DFT results

compound & space group & system & theory & remark & result \\
\hline
non-crystalline Ga-Zn oxide of metal composition Ga:Zn = 1:5 & - & O atom (bonded to 1 Ga and 3 Zn; 3.92 Å from the defect) at interstitial H (charge -1; as a hydroxyl; nearest metals Zn at 2.5 Å, Zn at 2.6 Å, Zn at 2.7 Å, Zn at 2.8 Å and Zn at 2.9 Å) & r²SCAN & such values missed their lab check; a learned potential made the glass; metals trap two of the electrons, and in HSE06 such forms are almost never as stable as charge +1; includes a lasting rearrangement of the glass & NQCC C_Q for ¹⁷O 3.37 MHz; asymmetry η$_{Q}$ of the quadrupole coupling tensor 0.87 \\
m-ZrO$_{2}$ & - & interstitial nitrogen (N$_\text{i}$), net spin 0 μB at charge +5 and 1 μB at charge +4, in a metastable form at charge +5 & DD-r2SCAN & one charge is never the lowest (negative U); an unsure charge correction & ΔQ (+5/+4) 2.38 amu^½ Å; largest atomic displacement between the +5 and +4 charge states 0.28 Å \\
fluorinated α-Al$_{2}$O$_{3}$ (0001) surface with an F coverage of 10.2 nm⁻² & - & reaction Al* + 3 F* + 2 CH3SH(g) → Al vacancy + AlF(SCH3)2(g) + 2 HF(g) at a top Al atom (originally bonded to 3 F and 3 O), in a rebuilt form of the surface, 1.37 nm² cell & RPBE//r2SCAN+rVV10 & r2SCAN+rVV10 missed its lab check on which materials etch; the surface has many rebuilt forms, and lower ones may exist & overall reaction energy, normalised to the number of atoms removed 4.22 eV \\
the aqueous cleavage of the Si-Si bond of SiH(OSiH3)2-SiH3 (a cluster model of silicon's native oxide) by F⁻ with NH4⁺ & - & 3 further explicit waters, etchant at 1 mol/L, its parts already together, associative path & ωB97M-V/C-PCM//B3LYP-D4 & this method missed its lab check & relative free energy of the product complex (PC) at 25 °C, with the sum of the isolated reactants set to zero -94.7 kJ mol⁻¹ \\
non-crystalline In-Zn oxide of metal composition In:Zn = 2:1 & - & O atom (bonded to 4 In; to 3 In without the defect; 2.60 Å from the defect) at an O vacancy holding two H (charge 0; as two H on metals; the missing O was bonded to 4 In; nearest metals In at 1.9 Å, In at 2.1 Å, In at 2.4 Å, In at 2.6 Å and In at 3.4 Å) & HSE06 on r2SCAN geometries & such values missed their lab check; a learned potential made the glass & NQCC C_Q for ¹⁷O -3.70 MHz \\
Cu at the coincidence interface of Rh(111) with TiN(001) & - & one solute atom per 1.00 nm², matched at 16:11 surface cells, rotated by 4.3°, TiN strained by 2.4% and -0.8% & RPBE & the same calculation in r2SCAN missed its lab check; an idealized interface, with no sites tried inside the TiN & Δ(2γ_int) per solute atom in the Rice-Wang model, solute on the TiN fracture surface (negative = embrittling) 1.82 eV \\
Cu & No. 225 & manganese atoms randomly occupying copper lattice sites, 2.9 per 100 lattice sites, begun with parallel moments & GGA-PBEsol & from only two cells & electronic density of states at the Fermi energy, N(E$_{F}$) 0.34 states/(eV atom) \\
Hf adatom on free-standing 1L 1H-MoSe$_{2}$ with a MoSe6 nanopore (one Mo and all six Se bonded to it absent) & - & - & HSE06+rVV10 on r2SCAN+rVV10 geometries & not checked against measurements; the empty opening is metastable; leaving the opening costs more & ΔE‡ for passage through the sheet from the most stable site 0.60 eV \\
α-PdCl2(110) & - & reaction Pd* + CH3CN(g) → Pd(CH3CN)* at a top Pd atom (originally bonded to 4 Cl), 1.55 nm² cell & HSE06-D3(BJ)//r2SCAN+rVV10 & not checked against measurements; a state may be metastable & reaction energy of the ligand's uptake -0.01 eV \\
clean m-HfO$_{2}$($\bar{1}$11) & - & N atom (bonded to 2 C and Ta; one of 3 alike) of intact adsorbed Ta(NMe2)5, coverage 0.76 per nm² & PBEsol ΔSCF on r2SCAN+rVV10 geometries & not checked against measurements; partly dissociated, with a bond stretched by over 18% & N 1s BE shift, ref. N bonded to 2 C and Ta in gaseous Ta(NMe2)5, averaged over 5 such atoms 0.38 eV \\
amorphous In-Ga-Zn oxide (In:Ga:Zn = 3:1:1) & - & O atom (bonded to 4 In; 3.76 Å from the defect) at interstitial H (charge +1; as a hydroxyl; nearest metals Ga at 2.4 Å, In at 2.6 Å, Ga at 2.6 Å, In at 2.9 Å and In at 2.9 Å) & r²SCAN & such values missed their lab check; a learned potential made the glass & NQCC C_Q for ¹⁷O 1.31 MHz; asymmetry η$_{Q}$ of the quadrupole coupling tensor 0.85 \\
H segregated to the coincidence interface between Cu(111) and W(110) & - & one solute atom per 1.11 nm², matched at 10:8 surface cells, rotated by 5.3°, W strained by -0.3% and -2.3% & RPBE & the same calculation in r2SCAN missed its lab check; an idealized interface, with no sites tried inside the W; the conductor would break within itself first & ΔW$_{sep}$ per solute atom (Rice-Wang), solute on the W fracture surface, negative for embrittlement -0.80 eV \\
non-crystalline In-Ga oxide of metal composition In:Ga = 2:1 & - & O atom (bonded to 2 In and 1 Ga; 1.98 Å from the defect) at interstitial H (charge +1; as a hydroxyl; nearest metals In at 2.5 Å, In at 2.7 Å, Ga at 2.7 Å, In at 2.7 Å and In at 2.9 Å) & HSE06 on r2SCAN geometries & such values missed their lab check; a learned potential made the glass & NQCC C_Q for ¹⁷O 4.08 MHz \\
gas-phase dissociative ionization e⁻ + V(NtBu)F3 → V(NtBu)F2⁺ + F + 2 e⁻ & - & - & PBE0-D3(BJ)//ωB97X-D3(BJ) & not checked against measurements & thermochemical threshold at 0 K 13.58 eV \\
WO$_{3}$ in non-crystalline form & - & reaction W-O + H2S → W-SH + H-O of one molecule with one W-O bond, at one 2.02 Å bond picked as typical, with the attacked W bonded to 5 O, and the leaving O to 2 W at an angle of 170° to the bond & r2SCAN+rVV10 & a learned potential made the glass; other bonds change too; its cells are open ones, with large voids & zero-point contribution to the precursor-state energy (referenced to the gas-phase molecule and pristine glass) 0.08 eV \\
non-crystalline Ga-Zn oxide of metal composition Ga:Zn = 1:1 & - & Ga atom (bonded to 5 O; 3.70 Å from the defect) at interstitial H (charge +1; as a hydroxyl; nearest metals Zn at 2.3 Å, Zn at 2.4 Å, Zn at 2.4 Å, Zn at 2.6 Å and Ga at 3.6 Å) & LAK on r2SCAN geometries & such values missed their lab check; a learned potential made the glass & C_Q(⁷¹Ga) 12.4 MHz \\
Mo & No. 229 & pair of substitutional silicon (replacing molybdenum) and interstitial hydrogen atoms, 108-site supercell, 2.89 Å apart, sharing 2 host neighbours, H beside 4 Mo & r²SCAN & not checked against measurements & pair binding energy (positive when binding is favorable) 0.040 eV \\
gaseous CrO2(SiCl3)Cl & - & - & ωB97X-D3(BJ) & a species has a lower, rearranged form & dipole moment μ 0.92 D \\
zinc-blende Ge$_{0.5}$Si$_{0.5}$ & - & potassium-on-germanium substitution (K$_\text{Ge}$) & HSE & not converged with the cell's size & ε(−/0) − E$_{v}$ 0.70 eV; E$_{c}$ − ε(−/0) 0.39 eV \\
reaction CoCp(CO)2* + O* → Co(CO)2* + cyclo[CH(O)CHCHCHCH]* on Co(0001) & - & - & harmonic transition-state theory on r2SCAN+rVV10//rev-vdW-DF2 & the same calculation in rev-vdW-DF2 missed its lab check on barriers; its magnetic state may differ from rev-vdW-DF2's; the path may rise further; a lower path, on which other bonds change too, may exist; only an estimate, as no saddle converged & log10 of the forward rate constant in s⁻¹ at 200 °C, per site at unit coverages -16.0; log10 of the forward rate constant in s⁻¹ at 300 °C, per site at unit coverages -11.1; log10 of the forward rate constant in s⁻¹ at 400 °C, per site at unit coverages -7.6; log10 of the site-normalized backward rate constant in s⁻¹ at unit coverages, 300 °C -4.7 \\
am-In$_{2}$O$_{3}$ & - & O atom (bonded to 3 In; to 4 In without the defect; 3.65 Å from the defect) at an O vacancy holding two H (charge +2; as one H on metal and a hydroxyl; the missing O was bonded to 4 In; nearest metals In at 2.0 Å, In at 2.3 Å, In at 2.4 Å, In at 2.9 Å and In at 4.0 Å) & r²SCAN & such values missed their lab check; a learned potential made the glass; the sign means little, as η is near 1 & NQCC C_Q for ¹⁷O -4.55 MHz; asymmetry η$_{Q}$ of the quadrupole coupling tensor 0.99 \\
Ir(hfac)(CO)$_{2}$ + SiH$_{2}$Cl$_{2}$ → Ir(SiH$_{2}$Cl)(hfac)Cl(CO)$_{2}$ (gas phase, oxidative addition) & - & hfac: hexafluoroacetylacetonate & ωB97X-D3(BJ) & - & Hirshfeld charge of Ir in the first reactant 0.10 e; r(Si-Cl) for the reacting bond of reactant 2 2.04 Å; Mayer's bond order for the reacting silicon-chlorine bond in the second-listed reactant 1.18; Hirshfeld partial charge on the Si atom of the second reactant 0.35 e \\
Ni(CH$_{2}$CHCH$_{2}$)$_{2}$* → Ni(CH$_{2}$CHCH$_{2}$)(CH$_{2}$CHCH)* + H* over Si-terminated NiSi$_{2}$(111) in the presence of 5.2 CH$_{2}$CHCH$_{2}$ per nm² & - & 1.15 nm² cell & harmonic transition-state theory on RPBE//rev-vdW-DF2 & the surface itself rearranges; it may split as it lands; the layer has a lower arrangement that the search missed; the layer rearranges into a higher form than its reference, and a lower one may exist; the search may have missed a lower arrangement of the layer; may be too fast, as any rise to the separated fragments isn't counted; the reactant is unbound in this method, so this means little & 200 °C forward rate constant, log10(k/s⁻¹) -21.4; 300 °C forward rate constant, log10(k/s⁻¹) -16.0; 400 °C forward rate constant, log10(k/s⁻¹) -12.1 \\
α-cristobalite SiO2(101) with 4.9 single silanols per nm² & - & band of the bend of CH bonded to two C and Hf (mixed with the C-C stretch of CH bonded to two C and Hf; the 2nd highest in wavenumber of 5 such; 4 modes per cell) at the reacting site after the step O-H* + Hf(MeCp)2Me(OMe) → O-Hf(MeCp)2(OMe)* + CH4, 1.6 nm² cell & r2SCAN+rVV10 & the product may have lower forms & relative weight of the specified vibration in the band 59 % \\